According to r2SCAN, of the electrons alone, rhombohedral SrSiF6 (strontium fluorosilicate) (R-3m) has a linear birefringence of 0.023 and a RI of 1.461.

At the DFT (r2SCAN) level, cubic CsXeF7 (caesium heptafluoroxenate) (P213) shows a density ρ of 4.27 g/cm3, an energy above the convex hull of competing phases of -125 meV/atom and a cohesion energy of 2.07 eV per atom.

According to a calculation of effective masses (r2SCAN on HSE06's structure, without spin-orbit coupling), monoclinic LiCuSnSe3 (Cm) has an effective hole mass mh* along the direction of smallest mass of 0.29 m0, a hole effective mass in the heaviest direction of 18.81 m0, a splitting between the top two valence bands at the VBM of 0.70 eV, a smallest splitting between the lowest and next conduction bands near the conduction band minimum of 2.08 eV, a minimum splitting between the top two valence bands near the VBM of 0.21 eV and a larger of mean me* and mean mh* at the r²SCAN level of 0.76 m0.

At the r2SCAN+rVV10 level, BiSbO2I2 (Cm) shows a density ρ of 6.94 g/cm3, an energy above the convex hull of competing phases of 34 meV/atom and a cohesion energy of 3.34 eV per atom.

According to DFT (r2SCAN), SrCu2O2 (I41/amd) has a formation enthalpy of -1.53 eV per atom.

At the hybrid DFT (HSE06) level, tetragonal YBi2O4I (P4/mmm) shows a calculated direct band gap of 2.67 eV.

According to r2SCAN with independent particles and G0W0's gap, where absorption reaches 1 per μm, tetragonal LiTaMoO6 (P-421m) (remark: by direct transitions alone, 0.62 eV above the indirect gap) has a photon energy at α = 1 × 10⁴ cm⁻¹ of 4.74 eV.

According to DFT (r2SCAN), CsAgSnF6 (P312) has a formation enthalpy of -2.52 eV per atom.

At the r2SCAN+rVV10 level, tetragonal La2ThBe3Si3 (I41md) shows a formation enthalpy of -0.60 eV per atom.

At the DFT (r2SCAN) level, rhombohedral Na2Sn2O3 (R32) shows a formation enthalpy of -1.52 eV per atom.

At the hybrid DFT (HSE06) level, CaBe2As2 (P-3m1) shows a calculated E_gap of 1.26 eV.

At the r2SCAN+rVV10 level, hexagonal Cs3KHBr5 (P63/m) shows an energy above the convex hull of competing phases of -5 meV/atom.

At the DFT (r2SCAN) level, PdIn3 (P4/mmm) shows a calculated E_gap of 0.00 eV.

At the DFT (PBE) level, cubic MoRuBe2 (Fm-3m) shows an atomic volume of 11.4 A^3/atom.

According to DFT (r2SCAN), triclinic Rb2W4O13 (P1) has a formation enthalpy of -2.38 eV per atom.

At the DFT (r2SCAN) level, langasite-type barium tantalum gallium silicate shows an ε∞ of 3.31, a minimum optical phonon frequency at q = 0 of 81 cm⁻¹, a maximum zone-center phonon frequency with LO-TO splitting of 1028 cm⁻¹ and a mean infrared-active phonon frequency of 147 cm⁻¹.

According to DFT (r2SCAN), Mg2ZnTeO6 (Ibca) has a density ρ of 5.12 g/cm3 and a cohesion energy of 4.44 eV per atom.

At the DFT (r2SCAN) level, trigonal KSbTeO6 (P312) shows a formation enthalpy of -1.50 eV per atom.

According to DFT (r2SCAN), tetragonal ThCo2B2 (I4/mmm) has an energy above the convex hull of competing phases of -57 meV/atom and a DOS at EF of 0.33 per eV per atom.

According to r2SCAN+rVV10, YCl3 (C2/m) has a highest Γ-point phonon frequency without LO–TO splitting of 273 cm⁻¹, a wavenumber of the most intense Raman band in the 120–400 cm⁻¹ region of 256 cm⁻¹, a Raman efficiency of the most intense line between 120 and 400 cm⁻¹ of 100.5 10⁻⁹ per cm and steradian, a total Raman scattering efficiency in the 120–400 cm⁻¹ range (excluding LO modes) of 148.1 10⁻⁹ per cm and steradian and a fraction of the full spectrum's integrated Raman intensity due to the strongest line from 120 to 400 cm⁻¹ of 37 %.

According to DFT (r2SCAN), orthorhombic CuAuS (Cmcm) has a formation enthalpy of -0.14 eV per atom.

According to DFT (r2SCAN), orthorhombic Lu2O2(CO3) (lutetium dioxycarbonate) (Cmcm) has a formation enthalpy of -3.00 eV per atom.

At the r2SCAN+rVV10 level, rhombohedral Tl4HSCl3 (R3m) shows a formation enthalpy of -0.88 eV per atom.

According to DFT (PBEsol), orthorhombic PbZrS3 (Pnma) has a total (electronic + ionic) dielectric constant of 30.4.